DFT (LDA) gives a (0 1 0)-oriented surface of Sn2PbSi in No. 11 (thickness t = 6.7 Å) a work function of 4.72 eV.